DFT results

* Ga₂AlAs₂Sb (Imm2), -1.5% [100] uniaxial strain: mBJ computed direct gap Eg,dir 1.175 eV